{"formula": "Sr2PbSnO6", "sg": "P21/c", "xc": "DFT (PBEsol)", "hole eff. mass (directional harmonic avg.) [m_0]": 2.208, "Hill shear modulus [GPa]": 63.68, "E_VRH [GPa]": 164.7, "polycrystalline Poisson's ratio ν (Hill average)": 0.293, "polycrystalline longitudinal sound velocity [km/s]": 5.532}
{"formula": "selenium tetrafluoride (SeF4)", "sg": "P21", "xc": "rVV10", "minimum optical phonon frequency ω_min at the Γ point (imaginary modes negative) [cm-1]": 31.87}